Calculated properties

LiPd2AgH2 (Cmmm) was studied in r²SCAN, where its partial DOS of Pd 4d states at EF per eV and Pd atom equals 0.12, its partial DOS of Ag 4d states at EF per eV and Ag atom equals 0.035 and its partial DOS of H 1s states at EF per eV and H atom equals 0.057.

Ca6Zn5Ga (Cmmm) was studied in r²SCAN, where its partial DOS of Ca 3d states at EF per eV and Ca atom equals 0.58, its partial DOS of Zn 3d states at EF per eV and Zn atom equals 0.006, its partial DOS of Ga 4s states at EF per eV and Ga atom equals 0.034 and its partial DOS of Ga 4p states at EF per eV and Ga atom equals 0.80.

Within r²SCAN, Ni3Pd2Cu (C2/m) is found to have a partial DOS of Ni 3d states at EF per eV and Ni atom of 1.15, a partial DOS of Pd 4d states at EF per eV and Pd atom of 0.49 and a partial DOS of Cu 3d states at EF per eV and Cu atom of 0.24.

La3NTeSe (P21/m) was studied in r²SCAN+rVV10, where its partial DOS of La 5d states at EF per eV and La atom equals 0.46, its partial DOS of La 4f states at EF per eV and La atom equals 0.057, its partial DOS of N 2p states at EF per eV and N atom equals 0.043, its partial DOS of Te 5s states at EF per eV and Te atom equals 0.004, its partial DOS of Te 5p states at EF per eV and Te atom equals 0.044 and its partial DOS of Se 4p states at EF per eV and Se atom equals 0.037.